Computed values

| Compound | Case | Theory | E_bind ((Mg(Al)–N(O))⁺² formed from Mg(Al)⁰ + N(O)⁺², positive means attraction) [eV] | E_bind ((Mg(Al)–N(O))⁺¹ formed from Mg(Al)⁻¹ + N(O)⁺², positive means attraction) [eV] | E_bind ((Mg(Al)–N(O))⁰ formed from Mg(Al)⁻¹ + N(O)⁺¹, positive means attraction) [eV] | E_bind ((Mg(Al)–N(O))⁻¹ formed from Mg(Al)⁻¹ + N(O)⁰, positive means attraction) [eV] | E_bind ((Mg(Al)–N(O))⁻² formed from Mg(Al)⁻¹ + N(O)⁻¹, positive means attraction) [eV] |
|---|---|---|---|---|---|---|---|
| theta-alumina | pair made of aluminum-site magnesium and oxygen-site nitrogen | HSE06 | 1.41 | 1.29 | 0.33 | -0.29 | -1.04 |